Simulation summary

NiZn6 (Cmcm) by HSE06 -> density of states within about 0.4 eV of the Fermi level 0.209 states/eV per atom
Mg5La4Y (P4/mmm) by vdW-DF2 -> theoretical band gap 0.00 eV
Mg3CdSn2O8 (Imm2), neutral Cd-on-Mg antisite (4-fold site), 28-atom cell by LDA -> theoretical widest gap near the Fermi level 1.803 eV, theoretical gap between filled and empty levels 1.803 eV
AgFeI4 (I-4) by PBEsol+SOC (remark: not the ground state; doubtful: the moment doesn't fit the electron count, so bands are partly filled on this k-mesh) -> largest spin moment on one atom 3.444 μB, largest orbital moment on one atom, in size 0.126 μB
rock-salt YN (Fm-3m), Pd substituting for Y, 1 in 16 by MACE-MPA-0+D3(BJ) (machine-learned potential) -> substitution energy 6.45 eV
TiPtSi2 (Pmn21), (010) surface, 5.6 Å film by PBEsol -> surface energy 1.62 J/m2
Ag2CdSnSe4 (Pm), aluminum-on-cadmium substitution, 1 in 4 by PET-OMAD-S (machine-learned potential) -> substitution energy -1.20 eV
Y3Sc2In2N7 (Imm2), tin-on-indium substitution (site 2 of 2), 1 in 4 by HSE06 -> theoretical widest gap near the Fermi level 1.551 eV, theoretical gap between filled and empty levels 0.000 eV
(11-20) La2RuSi surface (R3m), 10.4 Å film by PBEsol -> density of states within about 0.2 eV of the Fermi level 1.090 states/eV per atom
(100) tetragonal Heusler Rh2CoSb surface, 7.9 Å film by rVV10 -> work function 4.78 eV
AuInBi (P3m1), neutral gold self-interstitial, 36-atom cell, from the pure elements by r²SCAN -> defect formation energy 0.75 eV
Nb2CrMn (Fm-3m) by PET-OMat-S (machine-learned potential) -> volume 14.7 Å³/atom
CaLaAgSe3 (Cmcm), neutral antisite selenium on the silver sublattice, 36-atom cell by r2SCAN+D3(BJ)-ATM -> net spin moment of the cell 1 μB, largest spin moment on one atom 0.233 μB
TiSn3NbS10 (P3m1), neutral tin vacancy (site 1 of 3), 45-atom cell by LDA -> density of states within about 0.4 eV of the Fermi level 0.454 states/eV per atom
L12 MnNi3 (Pm-3m), lithium-on-manganese substitution, 1 in 8 by PBEsol -> substitution energy 0.48 eV
ScPS4 (P-1), sheet, 1 layer by HISS -> theoretical band gap 3.53 eV
Ni2Pd4Ge3 (Amm2) by PBEsol -> energy of formation -0.43 eV/atom
half-Heusler ZrRuSb, lead-on-antimony substitution, 25% Pb by r2SCAN+SOC -> density of states within about 0.4 eV of the Fermi level 1.092 states/eV per atom
SrAg2Te2 (I4/mmm), neutral tellurium vacancy, 25-atom cell, from the pure elements by PBEsol -> defect formation energy 1.68 eV
(001) Hf2TaGe6 surface (C222), 6.9 Å film by HSE06 (remark: doubtful) -> density of states within about 0.2 eV of the Fermi level 0.474 states/eV per atom
Pd2NiAu (P4/mmm) by EAM (force field) -> volume 14.5 Å³/atom
FePt4Pd4 (I4/mmm), neutral carbon interstitial defect, 27-atom cell by PBEsol+DMFT -> largest lasting moment of a d shell in the paramagnet 2.957 μB, largest instantaneous moment of a d shell 3.094 μB
(100) RbMnSe2 surface (I-4m2), 5.9 Å film by vdW-DF-cx -> theoretical band gap 0.00 eV
Ru2CoNi2Al5 (P4/mmm), (110) surface, 6.2 Å film by r²SCAN -> mean distance to the nearest neighbour 2.475 Å, distance between the film's outermost nuclei 4.208 Å, shortest distance between two atoms 2.378 Å